When the initial uptake of tricarbonyl(trimethylenemethane)ruthenium after the inhibitor (dimethylamino)trimethylsilane (100 Pa; a full layer wherever it stays) on TiN(111) bearing a full monolayer of O on the next N sites, one third of them capped with H, vs. amorphous SiO2 at 4.1 OH/nm² (precursor gas at 10 Pa) is calculated with transition-state theory on r2SCAN+rVV10 (no better than guessing on published processes) (remark: this method missed its lab check on sticking probabilities; first steps on ideal surfaces, not a film's selectivity; one patch of a glass that a learned potential made; the limits are for a further step that takes 1 s or no time; the reference surface relaxed to a lower form; the slab has a lower form; this approach missed its lab check on selectivity; uptake on SiO2 is rough; uptake on oxidised TiN is rough), the lower limit of log10 of the uptake rate on oxidized TiN over that on SiO2 at 150 °C is 18.7, the lower limit of log10 of the uptake rate on oxidized TiN over that on SiO2 at 250 °C is 15.3, the upper limit of log10 of the uptake rate on oxidized TiN over that on SiO2 at 150 °C is 22.3 and the upper limit of log10 of the uptake rate on oxidized TiN over that on SiO2 at 250 °C is 20.2.